Simulation summary

crystal & space group & case & theory & remark & result \\
\hline
Ba3SnTi2O9 & P-3m1 & - & PBEsol+U & - & calculated direct band gap 2.852 eV \\
magnesium gallium oxide & Cmcm & - & WC & - & CBM effective mass 0.26 m_e \\
Zr$_{3}$TiO & Pm-3m & - & DFT (r2SCAN) & - & mass density 6.248 g cm⁻³; mean nearest-neighbour distance 2.424 angstrom; lattice constant a 4.477 angstrom; average O-site bond length (6 nearest neighbors) 2.238 angstrom \\
Hf3Si2 & P4/mbm & -1% biaxial strain in the (110) plane & OFR2 & - & calculated energy band gap 0.0 eV \\
KInS$_{2}$ & R3m & - & DFT-PBEsol & - & minimum optical phonon frequency ω$_{min}$ at the Γ point (imaginary modes negative) 94.01 cm⁻¹; mean high-frequency relative permittivity 5.611; mean linear expansion coefficient α at 300 K 16.67 ×10⁻⁶ K⁻¹; linear thermal expansion coefficient perpendicular to the c axis at 300 K 14.23 ×10⁻⁶ K⁻¹; linear thermal expansion coefficient parallel to the c axis at 300 K 21.54 ×10⁻⁶ K⁻¹; Grüneisen γ(300 K) 1.447 \\
ordered ZrIn$_{0.5}$Al$_{0.5}$ & Cmmm & - & DFT (r2SCAN) & - & V/N 21 Å3/atom \\
phosphorus(III) fluoride & Ama2 & - & rVV10 & without LO-TO splitting & top zone-centre optical mode 775 cm⁻¹ \\
ZnCd$_{2}$S$_{3}$ & Cmc2$_{1}$ & - & PET-OMAD-S+D3(BJ) (machine-learned potential) & - & enthalpy of formation -0.7 eV atom⁻¹ \\
ordered Cd$_{0.2}$Zn$_{0.8}$Se$_{0.8}$Te$_{0.2}$ & R3m & - & SevenNet-l3i5 (machine-learned potential) & - & C$_{44}$ 15.33 GPa; polycrystalline Poisson's ratio ν (Hill average) 0.342; polycrystalline longitudinal elastic wave velocity v$_{l}$ 3.756 km/s; transverse sound velocity v$_{t}$ of the polycrystalline aggregate 1.840 km/s; elastic Debye temperature θ$_{D}$ 208.0 K \\
WRuAg$_{2}$ & Amm2 & - & DFT (r2SCAN) & - & mass density 12.83 g cm⁻³; mean nearest-neighbour distance 2.587 angstrom; lattice constant a 4.522 angstrom; lattice constant b 5.848 angstrom; unit cell dimension c 9.798 angstrom; average Ag-site bond length (12 nearest neighbors) 2.862 angstrom \\
AgCuHgGeSe$_{4}$ & I-4 & - & PET-MAD-S 1.6+D3(BJ) (machine-learned potential) & - & V/N 24 Å3/atom \\
ordered BeGe$_{0.5}$Si$_{0.5}$As$_{2}$ & I-4 & - & SevenNet-l3i5 (machine-learned potential) & - & G$_{VRH}$ 34.55 GPa; E$_{Hill}$ 90.42 GPa; C$_{11}$ 111.9 GPa; C$_{12}$ 62.16 GPa; C$_{13}$ 61.58 GPa; C$_{33}$ 113.5 GPa \\